Q: What does r2SCAN give for an O atom (of a hydroxyl; neighbours In at 2.12 Å (which has 5 O), In at 2.19 Å (6 O); H at 0.969 Å; 0.97 Å from the defect) at an O vacancy holding two H (charge +2; as one H on metal and a hydroxyl; the missing O was bonded to 2 In and 1 Ga; nearest metals Ga at 1.8 Å, In at 2.3 Å, In at 2.4 Å, Ga at 3.2 Å and In at 3.4 Å) in low-density a-InGaZnO4 (ρ = 5.24 g/cm³) (remark: not checked against measurements; a learned potential made the glass; without the cell's charged background, about 0.2 eV higher per unit of positive charge; with the core hole its sign may differ)?
A: The initial-state O 1s binding-energy shift (relative to its element's mean in the defect-free film) is 1.02 eV and the initial-state O 1s binding-energy shift (relative to the same atom without the defect) is 1.44 eV.